Computed values

Zn₃MoN₄ (Pmn2₁, orthorhombic), zinc interstitial migration, ion charge: 2, path: the easiest by HSE06 on a learned potential's paths → diffusion barrier 0.31 eV
C5H9CdClN2S3 (P-1), (001) surface, ending in H (out of CH2) over H (out of CH), C (out of CH), CH (out of CH2) and 2 H, from the bulk band edges by r2SCAN+rVV10 → CBM depth below vacuum 0.9 eV
half-Heusler TiCoSb (F-43m), (110) surface, ending in TiCoSb over TiCoSb, from the bulk band edges by HSE → CBM depth below vacuum 3.3 eV
LiAlSi2O6 (C2/c), B on Si's site by r2SCAN with HSE06 band edges (remark: further charges may be stable) → (2+/0) level relative to the valence band maximum 0.61 eV, (2+/0) level's depth below the conduction band minimum 6.94 eV, acceptor ionization energy (0/-) 1.77 eV, (0/-) level's depth below the conduction band minimum 5.77 eV
SrSnTeO₆ (P312, trigonal), (0001)-oriented surface, outermost layer a half layer of Sr, subsurface 3 O by r²SCAN → γ_surf 0.9 J/m2
ordered Cd₀.₂₅Zn₀.₇₅Te (P-43m, cubic), Vac_Cd defect, under the most favorable growth conditions for the defect by r2SCAN+rVV10 with HSE06 band edges → defect formation enthalpy with the Fermi energy at midgap 0.53 eV
CuInSiS₄ (I-4, tetragonal), Vac_Cu defect by r2SCAN with HSE06 band edges (remark: further charges may be stable) → acceptor ionization energy (0/-) 0.43 eV, (0/-) level's depth below the conduction band minimum 2.29 eV
marcasite FeTe2 (Pnnm), F on Te's site by r2SCAN with HSE06 band edges (remark: further charges may be stable) → zero-phonon line for hole capture in charge state -2 0.57 eV, Franck–Condon shift for hole capture at charge -2 0.20 eV, avg. phonon energy (h⁺ capture at q = -2) 23 meV, HR factor S, lower limit (h⁺ capture, charge state -2) 8.4, classical barrier height Eb for nonradiative h⁺ capture at q = -2 0.18 eV, peak emission energy Eem for hole capture at charge -2 (if radiative) 0.37 eV
calcium ferrite-type MgAl2O4 (Pnma), (201) surface, ending in Al over O, from the bulk band edges by HSE → CBM depth below vacuum 1.7 eV
Ruddlesden–Popper BaLa₂In₂O₇, K_Ba defect, under the most favorable growth conditions for the defect by r2SCAN with HSE06 band edges (remark: further charges may be stable) → defect formation enthalpy with the Fermi energy at midgap -0.01 eV
ordered Ga₀.₂₅Al₀.₇₅Sb (P-43m, cubic), O_Sb defect, under the most favorable growth conditions for the defect by r2SCAN+rVV10 with HSE06 band edges (remark: further charges may be stable) → defect formation enthalpy with the Fermi energy at midgap 3.35 eV
Gd₂CoGe₂ (C2/m, monoclinic), (001)-oriented surface, outermost layer Gd, subsurface Ge by r²SCAN → vacuum work function 2.9 eV
CsCl-type TiRu, (110)-oriented surface, outermost layer TiRu, subsurface TiRu by r²SCAN → γ_surf 2.8 J/m2
Cu₃TeS₃Cl (R3m, rhombohedral), (11-20)-oriented surface, outermost layer CuTeSCl, subsurface Cu, from the bulk band edges by HSE → CBM depth below vacuum 4.2 eV
MgHgSn₂P₄ (I-4, tetragonal), Hᵢ defect, under the most favorable growth conditions for the defect by r2SCAN+rVV10 with HSE06 band edges → defect formation enthalpy with the Fermi energy at midgap 1.17 eV
Bi₆TeO₁₂ (R-3, rhombohedral), Sn_Bi defect, under the most favorable growth conditions for the defect by r2SCAN+rVV10 with HSE06 band edges → formation energy E_f of the defect with charge +1 for a Fermi level at the top of the valence band -0.22 eV, formation energy E_f of the defect with charge 0 for a Fermi level at the top of the valence band 2.33 eV, formation energy E_f of the defect with charge -1 for a Fermi level at the top of the valence band 4.30 eV
AgZnGaSe₃ (Cm, monoclinic), (010)-oriented surface, outermost layer AgZnGaSe₃, subsurface AgZnGaSe₃ by r2SCAN+rVV10 → out-of-plane displacement of outer silver atoms (positive away from the slab centre) -0.60 angstrom, out-of-plane displacement of outer zinc atoms (positive away from the slab centre) -0.54 angstrom, out-of-plane displacement of outer gallium atoms (positive away from the slab centre) -0.53 angstrom
SrAuSi₃ (I4mm, tetragonal), (001)-oriented surface, outermost layer a half layer of Sr, subsurface Si by r²SCAN → vacuum work function 2.5 eV
C₁₂H₈MnN₄S₂ (C2/c, monoclinic), (001)-oriented surface, outermost layer S, subsurface C and H by r2SCAN+rVV10 → out-of-plane displacement of outer sulfur atoms (positive away from the slab centre) -0.36 angstrom
SrAlSi (P-6m2, hexagonal), (0001)-oriented surface, outermost layer a half layer of Sr, subsurface AlSi by r²SCAN → mean of the two principal surface stresses (tension positive) 0.7 N/m
BaTe2 (I4/mcm), Br on Te's site, in the growth that favours it most by r2SCAN+rVV10 with HSE06 band edges → formation energy E_f of the defect with charge +1 for a Fermi level at the top of the valence band 1.24 eV, formation energy E_f of the defect with charge 0 for a Fermi level at the top of the valence band 1.25 eV, formation energy E_f of the defect with charge -1 for a Fermi level at the top of the valence band 1.52 eV
HfO2 (Pca21), F on O's site next to a vacancy of Hf by HSE (remark: F_O–v_Hf(-5) may not be converged; F_O–v_Hf can rearrange into a lower defect; v_Hf(-4) may not be converged; v_Hf can rearrange into a lower defect) → pairing energy (energy released on pairing) for F_O⁻ + Vac_Hf⁴⁻ ⇌ (F_O-Vac_Hf)⁵⁻ 0.61 eV
gamma-CuCl, (100)-oriented surface, outermost layer a half layer of Cu, subsurface Cl, from the bulk band edges by HSE → VBM depth below vacuum 5.8 eV
Mg₈ZnGa₂ (C2/m, monoclinic), (010)-oriented surface, outermost layer Mg₈ZnGa₂, subsurface Mg₈ZnGa₂ by r²SCAN → mean of the two principal surface stresses (tension positive) 1.4 N/m
YbPdPb (P-62m), (10-10) surface, ending in YbPdPb over Pb by r²SCAN → vacuum work function 3.8 eV
Ca₂Ni₄ZnP₃ (P-4m2, tetragonal), (112)-oriented surface, outermost layer NiP, subsurface Ca₂Ni₂ZnP by r²SCAN → out-of-plane displacement of outer nickel atoms (positive away from the slab centre) -0.28 angstrom, out-of-plane displacement of outer phosphorus atoms (positive away from the slab centre) -0.21 angstrom
Ba(AsF₆)₂ (P1, triclinic), Mo_As defect, site 1a: 0.49 0.54 0.26 by r2SCAN+rVV10 with HSE06 band edges → number of unpaired electrons (q = +1) 0.00, number of unpaired electrons (q = 0) 1, number of unpaired electrons (q = -1) 2
WPt₂ (Immm, orthorhombic), (011)-oriented surface, outermost layer Pt, subsurface W by r²SCAN → mean of the two principal surface stresses (tension positive) 4.3 N/m
ordered Mg₀.₁₂₅Zn₀.₈₇₅O (Cm, monoclinic), Al_Mg defect, under the most favorable growth conditions for the defect by r2SCAN with HSE06 band edges → defect formation enthalpy with the Fermi energy at midgap -1.11 eV
α-Ga₄GeO₈, (20-1)-oriented surface, outermost layer O, subsurface Ga, from the bulk band edges by r²SCAN → VBM depth below vacuum 9.2 eV
LaZnGa (P6₃/mmc, hexagonal), neutral Vac_Zn defect, zinc chemical potential at its upper limit by r²SCAN (remark: Another defect let the crystal relax to a form that is 20 meV per atom lower, so the crystal is unstable at 0 K, and these numbers are for the undistorted form) → defect formation energy 1.4 eV
chalcopyrite AgInS2 (I-42d), Ag vacancy, in the growth that favours it most by r2SCAN with HSE06 band edges → formation energy E_f of the defect with charge +1 for a Fermi level at the top of the valence band 1.58 eV, formation energy E_f of the defect with charge 0 for a Fermi level at the top of the valence band 1.23 eV, formation energy E_f of the defect with charge -1 for a Fermi level at the top of the valence band 1.31 eV